DFT results

MEAM (force field) run on D03 Fe3Ni finished: incompressibility = 173 GPa
r2SCAN+rVV10 run on hexagonal Co-Ag-Sn compound CoAg2Sn2 (11-20) (P-6m2), 8.8 Å thick film (remark: doubtful: it includes the strain energy of another functional's geometry) finished: surface energy per unit area = 1.2 J m⁻²
DFT (LDA) run on trigonal Ga3P2Sb (P3m1) finished: V/N = 22 A^3/atom
HSE06@PBE run on ordered GaTe0.5Se0.5, two-dimensional crystal (remark: doubtful) finished: ionization potential (IP) = 6.0 eV
DFT-PBEsol run on TaNb3V2C6 (C2/m), (100) surface, 9.2 Å film finished: surface energy per unit area = 3.2 J m⁻²
GW (G0W0 from PBE) run on cubic cesium hexachloropalladate(IV) (Fm-3m) finished: calculated bandgap = 3.7 eV
revPBE run on trigonal CdMnTe2 (cadmium manganese telluride) (P-3m1), (11-20)-oriented surface, 4.1 Å thick film finished: total magnetic moment per atom = 1.2 μB per atom
DFT-PBE run on rhombohedral iron palladium (11-20) (R-3m), 5.4 Å thick film finished: work function φ = 4.4 eV